Rb4Ca3CdCl12 in No. 229, uniaxial [001] strain of +1.5%; PBEsol; effective mass of electrons 0.46 m_e